Calculated properties

LDA run on PdAgF6 (P-1), Cl substituting for F (site 1 of 6), 1 in 36 (remark: doubtful: it includes the strain energy of another functional's geometry) finished: substitution energy = 1.07 eV
r²SCAN+D3(BJ) run on Cl1 H2 I3 Y2 (P3m1, trigonal), substitutional Se on the Cl site, 1/4 substitution finished: substitution energy = 2.98 eV
PBEsol run on La2 Pd3 Sn4 Zn1 (C222, orthorhombic), substitutional Ge on the Sn site (site 1 of 3), 1/12 substitution finished: substitution energy = 0.09 eV
optB88-vdW run on Ca1 Ge1 Hf1 O5 (C2/c, monoclinic), substitutional Cl on the O site (site 1 of 3), 1/20 substitution (remark: doubtful: it includes the strain energy of another functional's geometry) finished: substitution energy = 3.85 eV
r²SCAN+D3(BJ) run on Be2 Cl3 I1 (Cm, monoclinic), substitutional Ga on the Be site, 1/12 substitution finished: substitution energy = 2.26 eV
r²SCAN run on zeta-Cu10Sn3 (P6_3/m, hexagonal), substitutional Ag on the Cu site (site 2 of 4), 1/20 substitution finished: substitution energy = 0.36 eV
optPBE-vdW run on Mg2Pt9Sb (P4/mmm), Li substituting for Mg, 1 in 8 finished: substitution energy = 0.88 eV
PBEsol run on CrB4 (Immm), N substituting for B, 1 in 24 finished: substitution energy = 2.27 eV
r²SCAN+D3(BJ) run on LaAlGeO5 (C2/c), H substituting for O (3-fold site), 1 in 20 finished: substitution energy = 6.55 eV
MACE-MPA-0 (machine-learned potential) run on N1 Ti1 Zr3 (R-3m, rhombohedral), substitutional Hf on the Ti site, 1/7 substitution finished: substitution energy = -0.11 eV
MACE-MPA-0 (machine-learned potential) run on MnIr3Al2 (P4/mmm), Ga substituting for Al, 1 in 8 finished: substitution energy = 1.03 eV
PBEsol run on La1 O3 Y1 (P-6m2, hexagonal), substitutional Cl on the O site, 1/18 substitution finished: substitution energy = 2.92 eV
r²SCAN+SOC run on In1 Sc1 Te2 (R3m, rhombohedral), substitutional Bi on the Te site (site 1 of 2), 1/14 substitution (remark: doubtful: it includes the strain energy of another functional's geometry) finished: substitution energy = 1.54 eV
HSE06 run on CaPt2AuO6 (C2/m), S substituting for O (3-fold site), 1 in 18 (remark: doubtful: it includes the strain energy of another functional's geometry) finished: substitution energy = 1.23 eV
HSE06 run on Hf1 N1 Ti1 (P3m1, trigonal), substitutional C on the N site, 1/9 substitution finished: substitution energy = 1.75 eV
r²SCAN run on L12 Fe3Pt (Pm-3m), Ni substituting for Pt, 1 in 8 finished: substitution energy = 0.81 eV